- bilayer of GaSe-type GaInS2 (S-Ga-In-S from the bottom) on SnS2 in AbC BaaB stacking, sites labeled bottom to top, uppercase for anions and lowercase for cations, strained to the same lattice parameter: r²SCAN+rVV10 (remark: not checked against measurements) energy relative to AbC AccA stacking 3.00 meV per unit cell, interlayer spacing d (between the facing atomic planes) 3.101 Å, potential step ΔV (upper minus lower vacuum) -430.6 mV, rigid-layer shear mode frequency 16.7 cm-1, ω_LBM (rigid layers) 29.4 cm-1, Δne transferred from the lower to the upper layer -0.34 ×10¹² cm⁻²
- a bilayer of GaSe-type GaInSe2 (Se-Ga-In-Se from the bottom) on SnSe2 midway between AbC AccA and AbC BaaB stacking, sites lettered from the bottom, anions in capitals, strained to a common lattice: optB86b-vdW (remark: not checked against measurements; sensitive to the choice of valence shells) energy relative to AbC AccA stacking 19.55 meV per unit cell, interlayer spacing d (between the facing atomic planes) 3.207 Å